We ran r2SCAN+SOC on C₆H₅BrN₂ [P2₁/c, #14] and found that its magnitude of the valence-band spin splitting is 0.00 meV, its linear-in-k valence-band spin-splitting parameter is 0.00 eV Å, its spin splitting of the conduction band is 0.00 meV and its spin-splitting strength α in the conduction band is 0.00 eV Å.
We ran r2SCAN+SOC on Cd1 Cs1 Na1 S2 [I4̄m2, #119] and found that its magnitude of the valence-band spin splitting is 0.00 meV and its spin splitting of the conduction band is 0.00 meV.
When F1 O12 Se4 Y3 [P6₃, #173] is calculated with r2SCAN+SOC, the magnitude of the valence-band spin splitting is 6 meV, the spin splitting of the conduction band is 6 meV and the spin-splitting strength α in the conduction band is 0.09 eV Å.
When Ba2 Bi2 S5 [C2/m, #12] is calculated with r2SCAN+SOC, the magnitude of the valence-band spin splitting is 0.00 meV, the linear-in-k valence-band spin-splitting parameter is 0.00 eV Å, the spin splitting of the conduction band is 0.00 meV and the spin-splitting strength α in the conduction band is 0.00 eV Å.
When Cl2 Yb1 [Pbca, #61] is calculated with r2SCAN+SOC, the magnitude of the valence-band spin splitting is 0.00 meV, the linear-in-k valence-band spin-splitting parameter is 0.00 eV Å, the spin splitting of the conduction band is 0.00 meV and the spin-splitting strength α in the conduction band is 0.00 eV Å.
When Ba3 I2 S4 [C2/c, #15] is calculated with r2SCAN+SOC, the magnitude of the valence-band spin splitting is 0.00 meV, the linear-in-k valence-band spin-splitting parameter is 0.00 eV Å, the spin splitting of the conduction band is 0.00 meV and the spin-splitting strength α in the conduction band is 0.00 eV Å.
We ran r2SCAN+SOC on As1 Ir1 P1 [P2₁/c, #14] and found that its magnitude of the valence-band spin splitting is 0.00 meV, its linear-in-k valence-band spin-splitting parameter is 0.00 eV Å, its spin splitting of the conduction band is 0.00 meV and its spin-splitting strength α in the conduction band is 0.00 eV Å.
When Ca3 Cl8 Hg1 [R3̄m, #166] is calculated with r2SCAN+SOC, the magnitude of the valence-band spin splitting is 0.00 meV, the linear-in-k valence-band spin-splitting parameter is 0.00 eV Å, the spin splitting of the conduction band is 0.00 meV and the spin-splitting strength α in the conduction band is 0.00 eV Å.
When Ag1 O7 Se2 Ta1 [Cmcm, #63] is calculated with r2SCAN+SOC, the magnitude of the valence-band spin splitting is 0.00 meV, the linear-in-k valence-band spin-splitting parameter is 0.00 eV Å, the spin splitting of the conduction band is 0.00 meV and the spin-splitting strength α in the conduction band is 0.00 eV Å.
We ran r2SCAN+SOC on NaSi2N3 [Cmc21] and found that its magnitude of the valence-band spin splitting is 0.00 meV and its spin splitting of the conduction band is 0.00 meV.
We ran r2SCAN+SOC on F1 La1 O4 Te1 [C2/m, #12] and found that its magnitude of the valence-band spin splitting is 0.00 meV, its linear-in-k valence-band spin-splitting parameter is 0.00 eV Å, its spin splitting of the conduction band is 0.00 meV and its spin-splitting strength α in the conduction band is 0.00 eV Å.
When F3 Ga1 H9 N3 [P2₁/c, #14] is calculated with r2SCAN+SOC, the magnitude of the valence-band spin splitting is 0.00 meV, the linear-in-k valence-band spin-splitting parameter is 0.00 eV Å, the spin splitting of the conduction band is 0.00 meV and the spin-splitting strength α in the conduction band is 0.00 eV Å.
We ran r2SCAN+SOC on Ac1 O6 Sb1 Zr1 [P3̄1c, #163] and found that its magnitude of the valence-band spin splitting is 0.00 meV, its linear-in-k valence-band spin-splitting parameter is 0.00 eV Å, its spin splitting of the conduction band is 0.00 meV and its spin-splitting strength α in the conduction band is 0.00 eV Å.
When Cl1 F1 O1 Sn2 [Cmme, #67] is calculated with r2SCAN+SOC, the magnitude of the valence-band spin splitting is 0.00 meV, the linear-in-k valence-band spin-splitting parameter is 0.00 eV Å, the spin splitting of the conduction band is 0.00 meV and the spin-splitting strength α in the conduction band is 0.00 eV Å.
We ran r2SCAN+SOC on C₁₃H₁₂O₂S₂ [P1̄, #2] and found that its magnitude of the valence-band spin splitting is 0.00 meV, its linear-in-k valence-band spin-splitting parameter is 0.00 eV Å, its spin splitting of the conduction band is 0.00 meV and its spin-splitting strength α in the conduction band is 0.00 eV Å.
We ran r2SCAN+SOC on F6 Hg1 Na1 Rh1 [P3̄1c, #163] and found that its magnitude of the valence-band spin splitting is 0.00 meV, its linear-in-k valence-band spin-splitting parameter is 0.00 eV Å, its spin splitting of the conduction band is 0.00 meV and its spin-splitting strength α in the conduction band is 0.00 eV Å.
When CdSO₃-II [P2₁/c, #14] is calculated with r2SCAN+SOC, the magnitude of the valence-band spin splitting is 0.00 meV, the linear-in-k valence-band spin-splitting parameter is 0.00 eV Å, the spin splitting of the conduction band is 0.00 meV and the spin-splitting strength α in the conduction band is 0.00 eV Å.
We ran r2SCAN+SOC on Ba3 P2 S8 [P2₁/c, #14] and found that its magnitude of the valence-band spin splitting is 0.00 meV, its linear-in-k valence-band spin-splitting parameter is 0.00 eV Å, its spin splitting of the conduction band is 0.00 meV and its spin-splitting strength α in the conduction band is 0.00 eV Å.
We ran r2SCAN+SOC on As3 K1 Mg3 O12 Pd1 [C2/c, #15] and found that its magnitude of the valence-band spin splitting is 0.00 meV, its linear-in-k valence-band spin-splitting parameter is 0.00 eV Å, its spin splitting of the conduction band is 0.00 meV and its spin-splitting strength α in the conduction band is 0.00 eV Å.
We ran r2SCAN+SOC on Ca7 F1 Nb1 O17 Si4 [Pc, #7] and found that its magnitude of the valence-band spin splitting is 0.00 meV and its spin splitting of the conduction band is 4 meV.
We ran r2SCAN+SOC on Ag1 F11 Te2 [Ima2, #46] and found that its magnitude of the valence-band spin splitting is 0.00 meV, its linear-in-k valence-band spin-splitting parameter is 0.05 eV Å and its spin splitting of the conduction band is 2 meV.
We ran r2SCAN+SOC on Ge2 S1 Se1 [R3m, #160] and found that its magnitude of the valence-band spin splitting is 49 meV, its linear-in-k valence-band spin-splitting parameter is 0.33 eV Å and its spin splitting of the conduction band is 25 meV.
We ran r2SCAN+SOC on RbK3Cr2O8 [P-3m1] and found that its magnitude of the valence-band spin splitting is 0.00 meV, its linear-in-k valence-band spin-splitting parameter is 0.00 eV Å, its spin splitting of the conduction band is 0.00 meV and its spin-splitting strength α in the conduction band is 0.00 eV Å.
When LiTlHgTe2 [C2/m] is calculated with r2SCAN+SOC, the magnitude of the valence-band spin splitting is 0.00 meV, the linear-in-k valence-band spin-splitting parameter is 0.00 eV Å, the spin splitting of the conduction band is 0.00 meV and the spin-splitting strength α in the conduction band is 0.00 eV Å.
When Li1 Na1 Nb2 Te4 [P3̄m1, #164] is calculated with r2SCAN+SOC, the magnitude of the valence-band spin splitting is 0.00 meV, the linear-in-k valence-band spin-splitting parameter is 0.00 eV Å, the spin splitting of the conduction band is 0.00 meV and the spin-splitting strength α in the conduction band is 0.00 eV Å.
We ran r2SCAN+SOC on C1 Cs1 N1 S1 [Pnma, #62] and found that its magnitude of the valence-band spin splitting is 0.00 meV, its linear-in-k valence-band spin-splitting parameter is 0.00 eV Å, its spin splitting of the conduction band is 0.00 meV and its spin-splitting strength α in the conduction band is 0.00 eV Å.
When C₆H₄Cl₈N₂P₄ [P2₁/c, #14] is calculated with r2SCAN+SOC, the magnitude of the valence-band spin splitting is 0.00 meV, the linear-in-k valence-band spin-splitting parameter is 0.00 eV Å, the spin splitting of the conduction band is 0.00 meV and the spin-splitting strength α in the conduction band is 0.00 eV Å.
We ran r2SCAN+SOC on Nb2 O7 Ti1 [Cm, #8] and found that its magnitude of the valence-band spin splitting is 2 meV and its spin splitting of the conduction band is 0.00 meV.
We ran r2SCAN+SOC on Na8OBr3Cl3 [R-3m] and found that its magnitude of the valence-band spin splitting is 0.00 meV, its linear-in-k valence-band spin-splitting parameter is 0.00 eV Å, its spin splitting of the conduction band is 0.00 meV and its spin-splitting strength α in the conduction band is 0.00 eV Å.
When C₁₃H₁₆AgClN₂ [P1̄, #2] is calculated with r2SCAN+SOC, the magnitude of the valence-band spin splitting is 0.00 meV, the linear-in-k valence-band spin-splitting parameter is 0.00 eV Å, the spin splitting of the conduction band is 0.00 meV and the spin-splitting strength α in the conduction band is 0.00 eV Å.
When Ag1 Cd1 Cl4 Cu1 [Imma, #74] is calculated with r2SCAN+SOC, the magnitude of the valence-band spin splitting is 0.00 meV, the linear-in-k valence-band spin-splitting parameter is 0.00 eV Å, the spin splitting of the conduction band is 0.00 meV and the spin-splitting strength α in the conduction band is 0.00 eV Å.
When InGaI2 [R-3m] is calculated with r2SCAN+SOC, the magnitude of the valence-band spin splitting is 0.00 meV, the linear-in-k valence-band spin-splitting parameter is 0.00 eV Å, the spin splitting of the conduction band is 0.00 meV and the spin-splitting strength α in the conduction band is 0.00 eV Å.